First-principles data

reduced-density amorphous InGaZnO4 (ρ = 5.53 g cm⁻³), O atom (bonded to 2 In and 1 Zn; 3.20 Å from the defect) at an O vacancy (charge +2; the missing O was bonded to 3 In and 1 Ga; nearest metals Ga at 2.1 Å, In at 2.3 Å, In at 2.6 Å, In at 2.6 Å and Ga at 3.3 Å) | DFT (r2SCAN) (remark: not checked against measurements; a learned potential made the glass; includes a lasting rearrangement of the glass; without the cell's charged background, about 0.2 eV higher per unit of positive charge; with the core hole its sign may differ) | initial-state O 1s binding-energy shift (relative to its element's mean in the defect-free film) -0.30 eV | initial-state O 1s binding-energy shift (relative to the same atom without the defect) 0.06 eV